Cu (Fm-3m), P-S pair (P on Cu's site and S on Cu's site), 108-site supercell, 3.14 Å apart, on lattice sites 2.53 Å apart, sharing no host neighbours; DFT (r2SCAN) (remark: this method missed its lab check on indium's pairs in Cu and Ag); Eb (positive if bound): 0.140 eV
surface decomposition of CH4* to CH3* + H* on the Si termination of TiSi2(111) in the C54 phase; rev-vdW-DF2 (remark: not checked against measurements); ΔE of reaction with adsorbates at infinite separation: 0.15 eV
gas-phase ligand exchange between TaI5 and Al(C2H5)3 to form Ta(C2H5)I4 and Al(C2H5)2I; ωB97X-D3(BJ); ΔS_rxn at 298 K and 1 bar: 10.6 J/(mol K); zero-point energy difference (products minus reactants): 3.8 kJ mol⁻¹
gaseous YH(vinyl)2⁻, doublet, anion of: hydridodivinylyttrium; ωB97X-D3(BJ); distance from central Y to ligand H: 2.062 Å; distance from central Y to ligand C: 2.346 Å; angle C-Y-C: 107 deg; angle C-Y-H: 112 deg
AlSb (F-43m), Shockley partial of 90° character, Burgers vector 1/6⟨112⟩, line along ⟨110⟩, glide plane (111), core structure: glide set, with the single-period reconstruction, dipole array with cores 21 Å apart; DFT (r2SCAN) (remark: not checked against measurements; the cell has little or no gap, so it may not be converged); length of the shortest aluminum-antimony bond at the Al core: 2.63 Å; longest Al–Sb bond length in the Al dislocation core: 2.76 Å; length of the Al-Al bond at the Al dislocation core: 2.67 Å
zincblende BP, silicon interstitial, uncharged; DFT (PBEsol) (remark: from a small supercell, whose images affect the defect strongly); Si–P distance to the 2nd nearest P atom: 2.33 Å; Si–P stretching force constant for the 2nd nearest P atom: 6.9 eV/Å²; Si–P distance (3rd to 4th nearest P atoms): 2.45 Å; Si–P bond-stretching force constant k (3rd–4th closest P atoms): 3.1 eV/Å²
monoclinic HfO2, carbon replacing oxygen neighboring magnesium replacing hafnium, global-minimum configuration found for each charge state; DD-r2SCAN (remark: the supercell may bias an open shell's anisotropy; not checked against measurements); lowest principal value of the force dipole tensor at defect charge q = 0 (positive when it dilates the crystal): -4.3 eV; intermediate principal elastic dipole component, charge 0 (sign convention: positive = expansive): 1.7 eV; elastic dipole tensor, max. principal value (q = 0, > 0 for expansion): 8.2 eV
amorphous InGaZnO4 generated with a cooling rate of 270 K/ps, Ga atom (bonded to 4 O; to 5 O without the defect; 2.38 Å from the defect) at interstitial H (charge +1; as a hydroxyl; nearest metals Zn at 2.2 Å, Ga at 2.4 Å, Zn at 2.6 Å, Zn at 2.7 Å and In at 2.7 Å); LAK on r2SCAN geometries (remark: such values missed their lab check; a learned potential made the glass; the sign means little, as η is near 1); C_Q(⁷¹Ga): 16.5 MHz
gas-phase reaction Sc(acnac)3 → Sc(acnac)2 + acnac, acnac: 4-methylamino-3-penten-2-onato; r2SCAN-D4//PBE0-D3(BJ) (remark: not checked against measurements; the functionals disagree widely); bond strength as the dissociation enthalpy at T = 298 K: 401.1 kJ mol⁻¹
the gas-phase ion-pair formation e⁻ + C3F3 → CFCCF⁺ + F⁻ + e⁻, parent molecule: trifluoropropargyl radical; CCSD(T)//ωB97X-D3(BJ) (remark: not checked against measurements); thermochemical threshold at 0 K: 10.28 eV
CH3O* dissociation to HCHO* + H* on the CoSi(100) surface exposing both Co and Si; rev-vdW-DF2 (remark: not checked against measurements); ΔE of reaction with adsorbates at infinite separation: 0.52 eV
α-cristobalite SiO2(101) with 4.9 Q³ silanols/nm², Cl atom (in Cl2H2MoO2; bonded to Mo) of the adsorbed product of the step O-MoCl3(OH)* + H2O → O-MoCl2(OH)2* + HCl (earlier: MoCl5 binds at O-H and loses Cl as HCl, then H2O replaces the grafted group's Cl with OH, releasing HCl), adsorption density 0.61 nm⁻²; r2SCAN ΔSCF on r2SCAN+rVV10 geometries (remark: its lab check passed, but had no case like this; the product may have lower forms); EB(Cl 2p3/2) (adsorbate-free surface E_vac = 0, calibrated to one experimental line): 205.19 eV